Calculated properties

Task: estimate the r2SCAN on r2SCAN+rVV10 geometries result for a surface Hf atom (bonded to 6 O and H; 1.2 Å below the adsorbate-free surface's top heavy atom) beside intact adsorbed Si2H6 on bare monoclinic-phase HfO2 (001) substrate (at a coverage of 0.95/nm²) (remark: the surface is metastable, as it has a lower form; at best metastable, as a reacted form is lower; a bond of the surface opens).
Answer: Q_Bader of Hf (ground state) 2.59 e and atoms-in-molecules (AIM) charge on Hf with the core vacancy present and its charge counted 2.72 e